Calculated properties

Formula & Space group & Theory & Formation energy [eV per atom] \\
\hline
LiZr3TaN6 & C2, #5 & DFT (r2SCAN) & -1.60 \\
Y5Zr6NbN12 & P4/mmm, #123 & DFT (PBEsol) & -1.80 \\
Cu5Al9TiS20 & R-3m, #166 & DFT (r2SCAN) & -1.00 \\
CdZn2As2 & I41/acd, #142 & DFT (r2SCAN) & -0.18 \\
Hf2Ni & I4/mcm, #140 & DFT (r2SCAN) & -0.32 \\
LaAl2Si2 & P-3m1 & DFT (r2SCAN) & -0.46 \\
MgAl2TiO6 & R3, #146 & r2SCAN+U & -3.29 \\
Be7SnTe8 & P3m1, #156 & r2SCAN+rVV10 & -0.40 \\
Re7Ir & P-6m2, #187 & DFT (r2SCAN) & -0.11 \\
LiTi4C3ON & R3m & DFT (r2SCAN) & -1.42 \\
K4NaCo12Te12 & Cmmm, #65 & DFT (r2SCAN) & -0.31 \\
Sr2AlVO6 & Fm-3m & r2SCAN+rVV10 & -3.20 \\
BiMg2SbO6 & R3 & DFT (r2SCAN) & -2.06 \\
(NO)(B2F7) & P21 & r2SCAN+rVV10 & -2.40 \\
BaZrSe3 & P63 & DFT (r2SCAN) & -1.91 \\
Ta2V4O9 & P-1, #2 & r2SCAN+U & -2.63 \\
Zn2SiAs5 & I-42m, #121 & DFT (r2SCAN) & -0.11 \\
LiBeP & P63mc, #186 & DFT (r2SCAN) & -0.62 \\
Tl2La2Ag4ThTe8 & C2/m, #12 & DFT (r2SCAN) & -0.95 \\
Cs2CrH5 & P4/mmm & DFT (r2SCAN) & -0.23 \\
Y4Ni3ZrO14 & Pmna & r2SCAN+U & -2.61 \\
zircon-type YVO4 & - & r2SCAN+U & -3.22 \\
Ni3Ga2Al & P-3m1 & DFT (r2SCAN) & -0.46 \\
Cs2PbSi & I41cd, #110 & DFT (r2SCAN) & -0.20 \\
Y3Zr9Pt9Au3Sb16 & R3, #146 & DFT (r2SCAN) & -0.89 \\
Na2InBO4 & I-4, #82 & DFT (r2SCAN) & -2.01 \\
AgB3O5 & Pna21, #33 & DFT (r2SCAN) & -2.17 \\
Ta3Te4 & P63/m & rev-vdW-DF2 & -0.26 \\
MgCoB4 & Pbam, #55 & DFT (r2SCAN) & -0.25 \\
TaTe & P-6m2, #187 & DFT (r2SCAN) & 0.19 \\
Ba2FeScO6 & P63mc & r2SCAN+U & -2.73 \\
tetragonal zircon BiVO4 & - & r2SCAN+U & -2.04 \\